DFT results

Compound, Space group, Functional, Average volume per atom [Å3/atom]
Sn2TiO4, P42/mbc, r2SCAN meta-GGA, 15
MgBe2(PO4)2, R3, r2SCAN meta-GGA, 11
CaKSb, F-43m, r2SCAN+rVV10, 38
In2LaSrAs3, P3m1, r2SCAN+rVV10, 29